formula, space group, system, observed, theory, result
Ta2V3Os, R-3m, (02-21) surface, -, r²SCAN, electron work function 4.45 eV
LTT La2NiO4, -, -, "La2NiO4 (Fmmm): density = 7.02 g/cm³ (powder, 298 K, from literature cell parameters, X-ray density)", HSE06, calculated minimum direct band gap 4.00 eV; theoretical density 6.99 g/cc; energy relative to competing phases 26 meV/atom
Cd2In2O5, R3m, (10-11) surface, -, r²SCAN, specific surface energy 1.13 J/m^2
ScTa2C3, C2/m, (131) slab, -, r²SCAN, specific surface energy 1.62 J/m^2